First-principles data

compound; case; method; remark; result
hydroxylated wurtzite ZnO(0001), with 5.6 bridging OH per nm²; "reaction O-[C3H9Si]* + MoCl5 → O-MoCl4* + [C3H9Si]Cl at a full inhibitor layer of (dimethylamino)trimethylsilane (bound by SiMe3(NMe2) + H* → SiC3H9* + C2H7N; 2.8 per nm²), 1.44 nm² cell, gas at 10 Pa"; transition-state theory on HSE06-D3(BJ)//r2SCAN+rVV10; "not checked against measurements; a surface atom is drawn up, over an unknown barrier; from a constrained structure, not a true saddle; its electronic state is in doubt; may be too low, as electrons probably enter the slab's coarsely sampled conduction band; other bonds change too; the polar slab has an unscreened field; the top may be a constrained point on the way into the layer; with estimated vibrations"; "Arrhenius activation energy of the reaction from the adsorbed state at 400 °C 1.66 eV; decadic logarithm of the rate coefficient in s⁻¹ for reaction out of the adsorbed state at 400 °C -1.1; lg(k_rev/s⁻¹), T = 400 °C -15.6; log10 of the reaction probability per surface collision at 400 °C -16.0"
a-HfO2 slab with 6.7 surface OH per nm²; "reaction Hf(NMe2)4 → HfC8H24N4(H)* (in which the surface's O-H bond parts, with what it took from the surface in brackets; Hf(NMe2)4 = tetrakis(dimethylamido)hafnium) at a full inhibitor layer of butyl(dimethylamino)dimethylsilane (bound by SiMe2(nBu)(NMe2) + H* → SiC6H15* + C2H7N; 2.5 per nm²), less one molecule per cell,, 1.19 nm² supercell, gas pressure 10 Pa"; transition-state theory on optB88-vdW//r2SCAN+rVV10; "not checked against measurements; one patch of a glass that a learned potential made; with estimated vibrations"; decadic logarithm of the rate coefficient in s⁻¹ for reaction out of the adsorbed state at 250 °C 12.3
methyl-terminated amorphous SiO2 with residual OH (2.8 Si-CH3 and 1.4 OH per nm²), a model of SiOCH; "reaction C10H23Si* + H2 → C10H24Si + H* at a full inhibitor layer of (dimethylamino)dimethyl(octyl)silane (bound by SiMe2(nOct)(NMe2) + H* → SiC10H23* + C2H7N; 0.7 per nm²), 1.45 nm² supercell, gas pressure 10 Pa"; transition-state theory on r2SCAN+rVV10; "this method missed its lab check on layers' densities and losses; crowded by its periodic images; one patch of a glass that a learned potential made; the slab may have a lower form"; "log10(net TOF / s⁻¹) at 150 °C, without competing reactions -27.9; log10(net TOF / s⁻¹) at 250 °C, without competing reactions -22.0; log10(net TOF / s⁻¹) at 350 °C, without competing reactions -17.9; log10(net TOF / s⁻¹) at 450 °C, without competing reactions -15.0"
pristine TiN(100); "reaction 2 PC4H10O3* → PC4H10O2* + PC4H9O3* + HO* at a full inhibitor layer of butylphosphonic acid (bound by BuPO3H2 → PC4H10O3* + ½ H2; 5.6 per nm²), 1.78 nm² supercell"; transition-state theory on r2SCAN+rVV10; "this method missed its lab check on layers' densities and losses; other bonds change too; the products may lie far above their lowest places; with estimated vibrations"; lg(k_rev/s⁻¹), T = 250 °C 12.1
pristine Mo(110); "reaction Si(OH)(OtBu)3 → Si(OH)(OtBu)2* + OtBu* (Si(OH)(OtBu)3 = tris(tert-butoxy)(hydroxy)silane) at a full inhibitor layer of aniline (bound by aniline → C6H6N* + ½ H2; 2.6 per nm²), 1.54 nm² supercell, gas pressure 10 Pa"; transition-state theory on rev-vdW-DF2//r2SCAN+rVV10; "not checked against measurements; from a constrained structure, not a true saddle; with estimated vibrations"; decadic logarithm of the rate coefficient in s⁻¹ for reaction out of the adsorbed state at 250 °C -35.2
pristine Ru(0001); "reaction CoCp2 → Co(C5H5)* + C5H5* (CoCp2 = bis(cyclopentadienyl)cobalt) at a full inhibitor layer of acetic acid (bound by AcOH → C2H3O2* + ½ H2; 7.6 per nm²), 1.57 nm² supercell, gas pressure 10 Pa"; transition-state theory on r2SCAN+rVV10; "not checked against measurements; an inhibitor lifts off the surface, over an unknown barrier; from a constrained structure, not a true saddle; includes a rearrangement of the surface; the final products' energy is unknown; the inhibitors move aside, over an unknown barrier; with estimated vibrations"; "log10(net TOF / s⁻¹) at 150 °C, without competing reactions -55.0; log10(net TOF / s⁻¹) at 250 °C, without competing reactions -44.8; log10(net TOF / s⁻¹) at 350 °C, without competing reactions -37.7"
pristine Cu(111); TiI4 adsorbed, 0.88 nm² supercell, gas pressure 10 Pa; transition-state theory on optB88-vdW//r2SCAN+rVV10; not checked against measurements; base-10 logarithm of the equilibrium fractional coverage of the intact adsorbate at 250 °C, without reactions 0.0
a-Al2O3 slab with 7.2 surface OH per nm²; "bis(acetylacetonato)dioxomolybdenum adsorbed on a full inhibitor layer of (dimethylamino)trimethylsilane (bound by SiMe3(NMe2) + H* → SiC3H9* + C2H7N; 2.7 per nm²), less one molecule per cell,, 1.11 nm² supercell"; rev-vdW-DF2//r2SCAN+rVV10; "not checked against measurements; crowded by its periodic images; one patch of a glass that a learned potential made; the slab has a lower form"; molecular adsorption energy (negative if bound) -1.32 eV
pristine W(110); "reaction MoO2(acac)2 → MoO(acac)2* + O* (MoO2(acac)2 = bis(acetylacetonato)dioxomolybdenum) at a full inhibitor layer of acetic acid (bound by AcOH → C2H3O2* + ½ H2; 7.4 per nm²), less one molecule per cell,, 1.48 nm² supercell, gas pressure 10 Pa"; transition-state theory on rev-vdW-DF2//r2SCAN+rVV10; "not checked against measurements; from a constrained structure, not a true saddle; its electronic state is in doubt; the inhibitors move aside, over an unknown barrier; the product can fall back, so it assumes a further step that takes 1 s; with estimated vibrations"; "log10(net TOF / s⁻¹) at 150 °C, without competing reactions -19.0; log10(net TOF / s⁻¹) at 250 °C, without competing reactions -16.5; log10(net TOF / s⁻¹) at 350 °C, without competing reactions -14.7"